Compound & Symmetry & Theory & DOS at the Fermi level (SOC included) [per eV per atom] \\
\hline
TaTi2Se6 & #162 & r2SCAN+rVV10 & 0.41 \\